DFT results

At the transition-state theory on HSE06-D3(BJ)//r2SCAN+rVV10 level, the reaction [C7H5O2]* + MoCl5 → Cl* + [C7H5O2]MoCl4* at a full inhibitor layer of benzoic acid (bound by PhCOOH + OH* → C7H5O2* + H2O; 4.5 per nm²), less one molecule per cell, on a-Al<sub>2</sub>O<sub>3</sub> (7.2 OH/nm²) (in-plane cell area 1.11 nm², pressure of the gas 10 Pa) (remark: not checked against measurements; a chelated product may be lower; a product has no bond to the surface, and might desorb; from a constrained structure, not a true saddle; one patch of a glass that a learned potential made; other bonds change too; the product can fall back, so it assumes a further step that takes 1 s; the slab has a lower form; with estimated vibrations) shows a log10 of the net turnover frequency in s⁻¹ at 250 °C, neglecting competing reactions of -16.5, a log10 of the net turnover frequency in s⁻¹ at 400 °C, neglecting competing reactions of -15.7 and a log10 of the net turnover frequency in s⁻¹ at 550 °C, neglecting competing reactions of -15.4. According to transition-state theory on optB88-vdW//r2SCAN+rVV10, the reaction Hf(NMe2)4 → C8H23HfN4* + H* (by C-H scission; Hf(NMe2)4 = tetrakis(dimethylamido)hafnium) at a full inhibitor layer of 1-hexene (bound by BuCHCH2 → C6H11* + ½ H2; 4.4 per nm²), less one molecule per cell, on clean ruthenium (0001) surface (in-plane cell area 1.57 nm², pressure of the gas 10 Pa) (remark: not checked against measurements; assumes that the H is carried off; with estimated vibrations) has a log10 of the net turnover frequency in s⁻¹ at 150 °C, neglecting competing reactions of -6.6, a log10 of the net turnover frequency in s⁻¹ at 250 °C, neglecting competing reactions of -6.4 and a log10 of the net turnover frequency in s⁻¹ at 350 °C, neglecting competing reactions of -6.4. According to transition-state theory on r2SCAN+rVV10, the reaction [C6H5N]H* + MoO2(acac)2 → [C6H5N]MoO2(acac)* + Hacac (MoO2(acac)2 = bis(acetylacetonato)dioxomolybdenum) at a full inhibitor layer of aniline (bound by aniline → C6H6N* + ½ H2; 4.5 per nm²), less one molecule per cell, on clean (100) surface of TiN (in-plane cell area 1.78 nm², pressure of the gas 10 Pa) (remark: not checked against measurements; from a constrained structure, not a true saddle; its electronic state is in doubt; the top may be a constrained point on the way into the layer; with estimated vibrations) has a log10 of the net turnover frequency in s⁻¹ at 150 °C, neglecting competing reactions of 1.8, a log10 of the net turnover frequency in s⁻¹ at 250 °C, neglecting competing reactions of 0.9 and a log10 of the net turnover frequency in s⁻¹ at 350 °C, neglecting competing reactions of 0.4. According to transition-state theory on ωB97M-V//r2SCAN+rVV10, the reaction Ru(acac)2(CO)2 → RuC12H14O6* (in which the surface's Si-N bond parts; Ru(acac)2(CO)2 = bis(acetylacetonato)dicarbonylruthenium) on amorphous Si3N4 with 4.3 NH2 and 4.3 NH per nm² (2.33 nm² cell, gas at 10 Pa) (remark: r2SCAN+rVV10 missed its lab check on sticking probabilities; its edge-sharing tetrahedra may be unusually reactive; one patch of a glass that a learned potential made; the product can fall back, so it assumes a further step that takes 1 s; the slab has a lower form) has a log10 of the net turnover frequency in s⁻¹ at 150 °C, neglecting competing reactions of -8.1, a log10 of the net turnover frequency in s⁻¹ at 250 °C, neglecting competing reactions of -9.4, a log10 of the net turnover frequency in s⁻¹ at 350 °C, neglecting competing reactions of -10.5 and a log10 of the net turnover frequency in s⁻¹ at 450 °C, neglecting competing reactions of -11.3. According to transition-state theory on r2SCAN+rVV10, the reaction Ru(tmm)(CO)3 → Ru(tmm)(CO)2* + CO* (Ru(tmm)(CO)3 = tricarbonyl(trimethylenemethane)ruthenium) at a full inhibitor layer of 1,2,4-triazole (bound by triazole → C2H2N3* + ½ H2; 5.4 per nm²), less one molecule per cell, on bare Cu(111) (1.48 nm² cell, gas at 10 Pa) (remark: not checked against measurements; a spectator ligand has slipped on or left its metal; from a constrained structure, not a true saddle; the inhibitors move aside, over an unknown barrier; the product can fall back, so it assumes a further step that takes 1 s; with estimated vibrations) has a log10 of the net turnover frequency in s⁻¹ at 150 °C, neglecting competing reactions of -18.8, a log10 of the net turnover frequency in s⁻¹ at 250 °C, neglecting competing reactions of -17.8 and a log10 of the net turnover frequency in s⁻¹ at 350 °C, neglecting competing reactions of -17.0. According to transition-state theory on r2SCAN+rVV10, the reaction Hf(NMe2)4 → C8H23HfN4* + H* (by C-H scission; Hf(NMe2)4 = tetrakis(dimethylamido)hafnium) at a full inhibitor layer of (dimethylamino)dimethyl(3,3,3-trifluoropropyl)silane (bound by SiMe2(C2H4CF3)(NMe2) → SiC6H13NF3* + CH3*; 1.3 per nm²), less one molecule per cell, on bare W(110) (1.48 nm² cell, gas at 10 Pa) (remark: not checked against measurements; with estimated vibrations) has a log10 of the net turnover frequency in s⁻¹ at 150 °C, neglecting competing reactions of 4.1, a log10 of the net turnover frequency in s⁻¹ at 250 °C, neglecting competing reactions of 4.1 and a log10 of the net turnover frequency in s⁻¹ at 350 °C, neglecting competing reactions of 4.0. According to transition-state theory on rev-vdW-DF2//r2SCAN+rVV10, the reaction O-H* + HfCl4 → O-HfCl3* + HCl at a full inhibitor layer of acetylacetone (enol) (bound by Hacac + OH* → C5H7O2* + H2O; 3.3 per nm²) on a-HfO<sub>2</sub> (6.7 OH/nm²) (in-plane cell area 1.19 nm², pressure of the gas 10 Pa) (remark: not checked against measurements; from a constrained structure, not a true saddle; one patch of a glass that a learned potential made; the inhibitors move aside, over an unknown barrier; the top may be a constrained point on the way into the layer; with estimated vibrations) has a log10 of the net turnover frequency in s⁻¹ at 150 °C, neglecting competing reactions of -7.2, a log10 of the net turnover frequency in s⁻¹ at 250 °C, neglecting competing reactions of -6.1 and a log10 of the net turnover frequency in s⁻¹ at 350 °C, neglecting competing reactions of -5.3. At the transition-state theory on HSE06-D3(BJ)//r2SCAN+rVV10 level, the reaction O-H* + AlHMe2 → O-AlHMe* + CH4 (AlHMe2 = hydridodimethylaluminium) at a full inhibitor layer of (dimethylamino)trimethylsilane (bound by SiMe3(NMe2) + H* → SiC3H9* + C2H7N; 0.7 per nm²) on methylated amorphous SiO<sub>2</sub> with 2.8 × 10¹⁴ Si-CH<sub>3</sub>/cm² and 1.4 × 10¹⁴ OH/cm² (SiOCH model) (in-plane cell area 1.45 nm², pressure of the gas 10 Pa) (remark: not checked against measurements; one patch of a glass that a learned potential made; the slab may have a lower form; with estimated vibrations) shows a log10 of the net turnover frequency in s⁻¹ at 150 °C, neglecting competing reactions of -9.0, a log10 of the net turnover frequency in s⁻¹ at 250 °C, neglecting competing reactions of -7.6 and a log10 of the net turnover frequency in s⁻¹ at 350 °C, neglecting competing reactions of -6.6. At the transition-state theory on rev-vdW-DF2//r2SCAN+rVV10 level, the reaction [C4H9S]* + MoO2Cl2 → Cl* + [C4H9S]MoO2Cl at a full inhibitor layer of butanethiol (bound by BuSH → C4H9S* + ½ H2; 5.0 per nm²) on (110) face of molybdenum with a half monolayer of atomic oxygen adsorbed in threefold hollow positions (2×1 periodicity) (in-plane cell area 1.82 nm², pressure of the gas 10 Pa) (remark: not checked against measurements; from a constrained structure, not a true saddle; the separated products may be too high; the top may be a constrained point on the way into the layer; with estimated vibrations) shows a log10 of the net turnover frequency in s⁻¹ at 250 °C, neglecting competing reactions of -11.0, a log10 of the net turnover frequency in s⁻¹ at 400 °C, neglecting competing reactions of -8.7 and a log10 of the net turnover frequency in s⁻¹ at 550 °C, neglecting competing reactions of -7.1. At the transition-state theory on rev-vdW-DF2//r2SCAN+rVV10 level, the reaction Ru(cymene)(chd·H)* + H2 → RuH(cymene)* + chd·H2 on amorphous Ta<sub>2</sub>O<sub>5</sub> with 4.7 OH per nm², functionalized through O-H* + Ru(cymene)(chd) → O-Ru(cymene)(chd·H)*, chd = cyclohexadiene (in-plane cell area 1.27 nm², pressure of the gas 10 Pa) (remark: not checked against measurements; a higher saddle may lie on the way; a lower path may exist; one patch of a glass that a learned potential made; other bonds change too; the saddle may be that of another motion; the slab has a lower form) shows a log10 of the net turnover frequency in s⁻¹ at 150 °C, neglecting competing reactions of -8.8, a log10 of the net turnover frequency in s⁻¹ at 250 °C, neglecting competing reactions of -6.5, a log10 of the net turnover frequency in s⁻¹ at 350 °C, neglecting competing reactions of -4.9 and a log10 of the net turnover frequency in s⁻¹ at 450 °C, neglecting competing reactions of -3.7.